Calculated properties

When GaAl6Sb7 in R3m is calculated with DFT (r2SCAN), the crystallographic density Dx is 4.38 g/cm3, the formation energy ΔEcp relative to the most competing phases is 0 meV per atom and the E_coh is 3.28 eV/atom.
We ran DFT (r2SCAN) on Co3AlO6 in R3 and found that its crystallographic density Dx is 5.88 g/cm3, its formation energy ΔEcp relative to the most competing phases is 21 meV per atom and its E_coh is 5.28 eV/atom.
We ran r2SCAN+U on Mg4VO5 in R-3m and found that its crystallographic density Dx is 4.01 g/cm3 and its formation energy ΔEcp relative to the most competing phases is 2 meV per atom.
When PbSc3Te6 in R-3 is calculated with DFT (r2SCAN), the crystallographic density Dx is 5.39 g/cm3, the E_coh is 3.97 eV/atom and the electronic density of states at the Fermi level N(EF) is 0.25 per eV per atom.
When Mn2Fe3Ni3 in Pmm2 is calculated with DFT (r2SCAN), the crystallographic density Dx is 7.82 g/cm3, the formation energy ΔEcp relative to the most competing phases is 51 meV per atom, the E_coh is 4.43 eV/atom and the electronic density of states at the Fermi level N(EF) is 0.60 per eV per atom.
When Ti3Sn7O20 in Cmmm is calculated with DFT (r2SCAN), the crystallographic density Dx is 6.18 g/cm3, the formation energy ΔEcp relative to the most competing phases is 30 meV per atom and the E_coh is 5.37 eV/atom.
We ran DFT (r2SCAN) on CuRe2O6 in Immm and found that its crystallographic density Dx is 8.80 g/cm3, its formation energy ΔEcp relative to the most competing phases is 97 meV per atom and its E_coh is 5.47 eV/atom.
When MgP4 in P21/c is calculated with r2SCAN+rVV10, the crystallographic density Dx is 2.53 g/cm3, the formation energy ΔEcp relative to the most competing phases is -110 meV per atom and the E_coh is 3.61 eV/atom. As measured, it has a density of 2.56 g/cm³ (CdP4 type, powder, directly measured density).
When Mg2ZnO3 in Immm is calculated with DFT (r2SCAN), the crystallographic density Dx is 4.75 g/cm3, the formation energy ΔEcp relative to the most competing phases is 30 meV per atom and the E_coh is 4.73 eV/atom.
We ran r2SCAN+rVV10 on Rb2Te2 in Pbam and found that its crystallographic density Dx is 4.58 g/cm3, its formation energy ΔEcp relative to the most competing phases is -26 meV per atom and its E_coh is 2.70 eV/atom.
When ScOs2B in Cmcm is calculated with DFT (r2SCAN), the crystallographic density Dx is 13.70 g/cm3, the formation energy ΔEcp relative to the most competing phases is 124 meV per atom, the E_coh is 7.02 eV/atom and the electronic density of states at the Fermi level N(EF) is 0.32 per eV per atom.
We ran DFT (r2SCAN) on Na15Sc2Se3 in R-3m and found that its crystallographic density Dx is 1.65 g/cm3, its formation energy ΔEcp relative to the most competing phases is 35 meV per atom, its E_coh is 2.13 eV/atom and its electronic density of states at the Fermi level N(EF) is 0.44 per eV per atom.
We ran r2SCAN+rVV10 on Hg2GaTe3I in P21 and found that its crystallographic density Dx is 6.82 g/cm3, its formation energy ΔEcp relative to the most competing phases is 32 meV per atom and its E_coh is 2.21 eV/atom.
We ran DFT (r2SCAN) on Ca3Pr5Zn4 in P4/mmm and found that its crystallographic density Dx is 4.89 g/cm3, its formation energy ΔEcp relative to the most competing phases is 5 meV per atom and its electronic density of states at the Fermi level N(EF) is 0.66 per eV per atom.
When Ba11CdTe4O24 in I41/a is calculated with r2SCAN+rVV10, the crystallographic density Dx is 6.54 g/cm3, the formation energy ΔEcp relative to the most competing phases is -1 meV per atom and the E_coh is 5.10 eV/atom.
We ran r2SCAN+rVV10 on SnGeS4 in I-42m and found that its crystallographic density Dx is 3.62 g/cm3, its formation energy ΔEcp relative to the most competing phases is 71 meV per atom and its E_coh is 3.69 eV/atom.
We ran DFT (PBEsol) on KNiGa4As2 in R-3m and found that its crystallographic density Dx is 5.41 g/cm3, its formation energy ΔEcp relative to the most competing phases is 19 meV per atom and its electronic density of states at the Fermi level N(EF) is 0.12 per eV per atom.
When ZnSc8Hf3Ti4N16 in R3m is calculated with DFT (r2SCAN), the crystallographic density Dx is 6.59 g/cm3, the formation energy ΔEcp relative to the most competing phases is 47 meV per atom, the E_coh is 6.59 eV/atom and the electronic density of states at the Fermi level N(EF) is 0.22 per eV per atom.
When zeta-Ta4C3 in R-3m is calculated with DFT (r2SCAN), the crystallographic density Dx is 14.69 g/cm3, the formation energy ΔEcp relative to the most competing phases is -3 meV per atom, the E_coh is 8.48 eV/atom and the electronic density of states at the Fermi level N(EF) is 0.20 per eV per atom.
When SrBi2Se4 in R-3m is calculated with r2SCAN+rVV10, the crystallographic density Dx is 6.60 g/cm3, the formation energy ΔEcp relative to the most competing phases is 37 meV per atom and the E_coh is 3.51 eV/atom.
We ran r2SCAN+rVV10 on Be3PdTe4 in P42/mmc and found that its crystallographic density Dx is 5.72 g/cm3, its formation energy ΔEcp relative to the most competing phases is 48 meV per atom and its E_coh is 3.66 eV/atom.
When ZnGaPS in R3m is calculated with DFT (r2SCAN), the crystallographic density Dx is 4.12 g/cm3, the formation energy ΔEcp relative to the most competing phases is 20 meV per atom and the E_coh is 3.40 eV/atom.
When Cs6Al4O8(O2) in Imm2 is calculated with DFT (r2SCAN), the crystallographic density Dx is 4.19 g/cm3, the formation energy ΔEcp relative to the most competing phases is 75 meV per atom and the E_coh is 4.72 eV/atom.
We ran r2SCAN+rVV10 on SbTeSe in C2/m and found that its crystallographic density Dx is 5.96 g/cm3, its formation energy ΔEcp relative to the most competing phases is 48 meV per atom, its E_coh is 2.82 eV/atom and its electronic density of states at the Fermi level N(EF) is 0.02 per eV per atom.
When Na2CS3 in C2/c is calculated with DFT (r2SCAN), the crystallographic density Dx is 1.61 g/cm3, the formation energy ΔEcp relative to the most competing phases is 169 meV per atom and the E_coh is 3.63 eV/atom.
We ran r2SCAN+U on Li4MoO5 in Cc and found that its crystallographic density Dx is 3.86 g/cm3 and its formation energy ΔEcp relative to the most competing phases is 25 meV per atom.
When YbFe2F6 in P42/mnm is calculated with r2SCAN+U, the crystallographic density Dx is 5.36 g/cm3, the formation energy ΔEcp relative to the most competing phases is 114 meV per atom and the electronic density of states at the Fermi level N(EF) is 0.50 per eV per atom.
When ThSiO4 in I41/a is calculated with DFT (r2SCAN), the crystallographic density Dx is 7.45 g/cm3, the formation energy ΔEcp relative to the most competing phases is 44 meV per atom and the E_coh is 7.24 eV/atom. Experimentally, ThSiO4 (α, zircon type (thorite), I41/amd) has a density of 6.71 g/cm³ (hydrothermal).
We ran DFT (r2SCAN) on FeNi8 in C2/m and found that its crystallographic density Dx is 9.10 g/cm3, its formation energy ΔEcp relative to the most competing phases is 8 meV per atom, its E_coh is 4.71 eV/atom and its electronic density of states at the Fermi level N(EF) is 0.78 per eV per atom.
We ran DFT (r2SCAN) on NaLiSrMgF6 in P21 and found that its crystallographic density Dx is 3.60 g/cm3, its formation energy ΔEcp relative to the most competing phases is 38 meV per atom and its E_coh is 4.77 eV/atom.
We ran r2SCAN+rVV10 on PbAl6P6Te2S24 in P1 and found that its crystallographic density Dx is 2.62 g/cm3, its formation energy ΔEcp relative to the most competing phases is 51 meV per atom and its E_coh is 3.84 eV/atom.
When ZnAs2Cl2 in R-3m is calculated with r2SCAN+D4, the crystallographic density Dx is 4.00 g/cm3 and the formation energy ΔEcp relative to the most competing phases is 24 meV per atom.